{"compound": "clean W(110)", "system": "reaction ethanedithiol → C2H5S2* + H* (by S-H scission; ethanedithiol = 1,2-ethanedithiol), 1.13 nm² supercell", "method": "rev-vdW-DF2//r2SCAN+rVV10", "remark": "r2SCAN+rVV10 missed its lab check on barriers", "barrier height measured from the adsorbed state [eV]": 0.28, "ΔE‡ relative to the separated reactants [eV]": -2.45}